Q: What does r²SCAN give for migration of the C$_{O}$–V$_{O}$ pair in zircon-type ZrSiO$_{4}$ (path: the lowest for long-range travel, charge -2) (remark: a rival form or path lies close; not checked against measurements)?
A: The activation energy for migration under hydrostatic strain, volume change -1.5% is 3.768 eV, the activation energy for migration under hydrostatic strain, volume change +1.5% is 4.212 eV, the migration barrier E$_{m}$ (ε$_{biaxial}$ = -2%, (001) plane) is 3.203 eV, the migration barrier E$_{m}$ (ε$_{biaxial}$ = +2%, (001) plane) is 4.658 eV, the diffusion barrier for the most favourable orientation under uniaxial [100] loading, strain -1% is 3.829 eV and the diffusion barrier for the most favourable orientation under uniaxial [100] loading, strain +1% is 4.180 eV.

Task: estimate the r²SCAN result for diffusion of interstitial N in gallium monoarsenide (path: the lowest for long-range travel, charge -1) (remark: this method missed its lab check).
Answer: activation energy for migration under hydrostatic strain, volume change -1.5% 1.626 eV, activation energy for migration under hydrostatic strain, volume change +1.5% 1.585 eV, diffusion barrier with -2% equibiaxial strain applied in the (001) plane (most favourable orientation) 1.831 eV, diffusion barrier with +2% equibiaxial strain applied in the (001) plane (most favourable orientation) 1.641 eV, diffusion barrier for the most favourable orientation under uniaxial [110] loading, strain -1% 1.639 eV and diffusion barrier for the most favourable orientation under uniaxial [110] loading, strain +1% 1.612 eV

Task: estimate the r²SCAN result for migration of the Hf$_{B}$–V$_{B}$ pair in cubic boron nitride (path: the lowest for long-range travel, charge -2) (remark: not checked against measurements).
Answer: activation energy for migration under hydrostatic strain, volume change -1.5% 5.168 eV, activation energy for migration under hydrostatic strain, volume change +1.5% 5.084 eV, diffusion barrier with -2% equibiaxial strain applied in the (001) plane (most favourable orientation) 5.285 eV, diffusion barrier with +2% equibiaxial strain applied in the (001) plane (most favourable orientation) 4.993 eV, diffusion barrier for the most favourable orientation under uniaxial [110] loading, strain -1% 5.176 eV and diffusion barrier for the most favourable orientation under uniaxial [110] loading, strain +1% 5.010 eV

Q: What does r²SCAN give for diffusion of interstitial vanadium in monoclinic zirconium(IV) oxide (space group P2$_{1}$/c) (path: the lowest for long-range travel along one line, charge +2) (remark: a rival form or path lies close; the supercell may bias an open shell's anisotropy; a doubtful electronic state; not checked against measurements)?
A: The activation energy for migration under hydrostatic strain, volume change -1.5% is 2.502 eV, the activation energy for migration under hydrostatic strain, volume change +1.5% is 2.176 eV, the hopping barrier at ε = -1% under uniaxial stress σ ∥ [100] is 2.434 eV and the hopping barrier at ε = +1% under uniaxial stress σ ∥ [100] is 2.237 eV.